Simulation summary

[r2SCAN+rVV10] amorphous SiO2 with 1.4 × 10¹⁴ free OH groups/cm², etch step (*O)3SiF + HCl(g) → (*O)2SiClF + *OH (HCl breaking the Si-O back bond), reacting Si: initial d(Si-F) = 1.58 Å, d(Si-O) = 1.63, 1.63, 1.65 Å, 1.65 Å bond broken, 1.45 nm² supercell (remark: not checked against measurements; one patch of a glass that a learned potential made; one site of one small amorphous model; the surface is metastable, as it has a lower form): adsorption energy of the pre-reaction complex (negative if exothermic) = -0.48 eV
[r²SCAN] H interstitial in amorphous InGaZnO4 (cooling rate 270 K/ps), Q = +1, μ3-hydroxo, r(M–O) = 2.05, 2.06, 2.59 Å for M = Zn, Ga, In, shortest r(H···O′) = 2.23 Å (remark: a learned potential made the glass; this method's wavenumbers just missed their lab check): harmonic ν(O-H) = 3566 1/cm, O–H bond distance = 0.976 angstrom, Bader charge of the hydrogen atom = 0.60 e
[harmonic transition-state theory on optB88-vdW//rev-vdW-DF2] the reaction AlH2* → AlH* + H* on Al/Ir-terminated IrAl(110) (remark: the same calculation in rev-vdW-DF2 missed its lab check on barriers): common logarithm of the rate constant of the back reaction in s⁻¹ per site, at 300 °C and unit coverages = 10.9
[PBEsol] (Zn, Si)-codoped w-Al0.67Sc0.33N with Zn on 8.33% and Si on 8.33% of cation sites, σ = 0, single SQS configuration, Al24Sc16Si4Zn4N48: static dielectric constant in the c-plane, strain-clamped = 10.46, ε∥(0) for E ∥ c at fixed strain = 14.97
[PBEsol ΔSCF on HSE06 geometries] HfO2 layer on the (110) surface of GaAs, As atom (bonded to 4 Ga at 2.45 to 2.46 Å; 7.0 Å into the GaAs from the interface) in a stack (remark: atoms' shifts narrowly missed their lab check; one small model of the interface): ΔBE(As 3d) vs. the GaAs interior mean = 0.02 eV, As 3d core-level shift in the initial-state approximation, referenced to the mean line inside the GaAs = 0.02 eV, final-state screening component of the As 3d XPS shift from the mean line in the bulk-like region of the GaAs = 0.00 eV
[HSE06 on r2SCAN+rVV10 geometries] SrTiO3 (perovskite, 8 f.u. cell, 4 Ba in place of Sr), one quasi-random cell, (001) film clamped to the lattice of SrRuO3, space group P42mc (remark: not checked against measurements; for one orientation of the dopants): calculated electronic band gap = 3.38 eV
[PW6B95-D3(BJ)//ωB97X-D3(BJ)] gaseous Mo(HCOO)Cl3 (remark: the singlet is spin-contaminated, so the true gap may be twice this): energy of the singlet state with respect to the triplet state = 33.5 kJ/mol
[r2SCAN ΔSCF on r2SCAN+rVV10 geometries] (2×2)-O_fcc/Ir(111) at θ_O = 0.25, C atom (bonded to 2 F and C, and to Ir of the surface) of intact adsorbed hexafluorobutadiene, adsorbate coverage of 0.98 per nm² (remark: not checked against measurements; at best metastable, as a reacted form is lower; a bond of the surface opens): ΔBE(C 1s) vs. C bonded to 2 F and C in C4F6(g) after adding Φ of the adsorbate-free surface = -2.76 eV, C 1s BE shift due to initial-state effects (reference: C attached to 2 F and one other C in an isolated C4F6 molecule, after addition of the work function of the surface without adsorbate) = 0.06 eV, final-state relaxation component of the C 1s chemical shift referenced to C bonded to 2 F and C in the free C4F6 molecule after adding the work function of the surface without the adsorbate = -2.82 eV